With PBEsol on HSE06 geometries, we obtain for the Nb-F pair (Nb_Hf–F_O) in monoclinic hafnium oxide (space group P2_1/c, No. 14) (charge +1, spin 1/2, on the O site with 3 Hf at a mean 2.08 Å, about C1 symmetry, nucleus: F with 2 Hf at 2.13 to 2.25 Å and 1 Nb at 2.22 Å, part of the defect, 2.22 Å from the atom with the most spin) (remark: in a test radical the isotropic part was over 25% off the all-electron value) a ¹⁹F isotropic hfc constant of -0.82 MHz and a ¹⁹F dipolar hyperfine coupling T (A∥ = A_iso + 2T) of 24.2 MHz.